Calculated properties

Formula & Symmetry & System & experimental value & Method & Remark & Result \\
\hline
K2ScInO4 & P2/m & S substituting for O (next to 2 In and 1 Sc), 1 in 16 & - & HSE06 hybrid DFT & - & calculated widest gap in the density of states around E_F 4.173 eV; calculated E_LUMO − E_HOMO 4.173 eV \\
ordered GeS0.5Se0.25Te0.25 & R3m, rhombohedral & - & - & r2SCAN meta-GGA & - & cell length a 3.914 Å; length of lattice vector c 42.42 Å \\
CHf2Zn(001) slab & Cmcm, orthorhombic & t_film = 8.9 Å & - & PET-MAD-S 1.6 (machine-learned potential) & - & γ_surf 1.89 J m⁻² \\
CsMo3S3 & P63/m & (0001) surface, 11.0 Å film & - & DFT-LDA & - & calculated energy band gap 0.00 eV \\
AsGeLa2Ni2 & P-6m2, hexagonal & Al_Ge center, 1-in-4 replacement & - & PBEsol+DMFT & - & maximum dynamically screened moment of a d shell in the paramagnetic state 0.091 μB; instantaneous d-shell moment (maximum over sites) 1.011 μB \\
AgAu8Zn6 & - & (0001) film, approximately 11 Å thick, indexed in the unit cell of the ordered structure & - & HSE06 hybrid DFT & - & calculated energy band gap 0.00 eV \\
Zr6GeSb2 & P31m & neutral Zr-on-Sb antisite, 27-atom cell, from the pure elements & - & rev-vdW-DF2 & doubtful: it includes the strain energy of another functional's geometry & formation enthalpy 3.52 eV \\
Ni3Sn-type Pt3U(0001) slab & - & t_film = 7.4 Å & - & HSE06 hybrid DFT & doubtful: it includes the strain energy of another functional's geometry & γ_surf 1.07 J m⁻² \\
HfSeTe & F-43m & (001) surface, 10.9 Å film & - & DFT-LDA & - & CBM depth below vacuum 5.34 eV \\
C5NbZr4 & I4/mmm, tetragonal & - & - & HSE06 hybrid DFT & - & heat of formation -0.95 eV per atom \\
Ca2Ga2O5 & Ima2, orthorhombic & P_O center (6-fold site), 1-in-20 replacement & - & DFT-LDA & doubtful: it includes the strain energy of another functional's geometry & ΔE_sub 7.67 eV \\
BiGd6O12 & R-3, rhombohedral & O_i^{0} center, cell size N_atoms = 38 & - & GGA-PBEsol & - & maximum atomic displacement in the host lattice 1.336 Å \\
Al2O3 & Pbcn & - & Al2O3 (phase not stated): band gap 8.8 eV (direct) & HSE06 hybrid DFT & - & calculated widest gap in the density of states around E_F 7.568 eV; calculated E_LUMO − E_HOMO 7.568 eV \\
Ni3Zn & I4/mmm & neutral Zn vacancy, 32-atom cell, Ni-rich & - & r2SCAN meta-GGA & - & formation enthalpy 1.87 eV \\
Au2Cu3InSn6(10-10) slab & P-3m1, trigonal & t_film = 3.7 Å & - & PET-OMat-S (machine-learned potential) & - & γ_surf 0.49 J m⁻² \\
AsCu3S4 & P-43m, cubic & Ti_Cu center, 1-in-12 replacement & - & r2SCAN meta-GGA & - & cell length a 5.316 Å; average of the 4 shortest interatomic distances from the doping site 2.269 Å; relative change in volume per atom 3.231 % \\
Cu3NiPt(010) slab & Imm2, orthorhombic & t_film = 3.5 Å & - & GGA-PBEsol & - & workfunction 4.85 eV \\
C7Ta5V2 & R-3m, rhombohedral & - & - & GGA-PBEsol & - & bulk modulus K 332 GPa \\
AlFeIrMn & R3m, rhombohedral & Pt_Fe center, 1-in-8 replacement & - & GGA-PBEsol & doubtful & ΔE_sub -0.59 eV \\
AsTiV(100) slab & P4/nmm, tetragonal & t_film = 8.9 Å & - & r²SCAN+D3(BJ)+SOC & - & calculated energy band gap 0.00 eV \\
B6Tb(111) slab & Pm-3m, cubic & t_film = 7.1 Å & - & HSE06 hybrid DFT & doubtful: the cells may be in different spin or electronic states, so their differences needn't come from the stated change & total magnetic moment per atom 0.87 μB/atom \\
Pt4Si3Sr2(100) slab & I-4m2, tetragonal & t_film = 8.3 Å & - & HSEsol & doubtful: it includes the strain energy of another functional's geometry & γ_surf 1.22 J m⁻² \\
Hf3NbCN2 & Imm2 & neutral C vacancy, 35-atom cell & - & r2SCAN meta-GGA & - & mean radial displacement of the defect's first coordination shell (positive outward) 0.073 Å; maximum atomic displacement in the host lattice 0.131 Å \\
Ag2Ba2S2Se & C2/m, monoclinic & - & - & HSE06 hybrid DFT & - & average volume per atom 29.0 Å^3/atom \\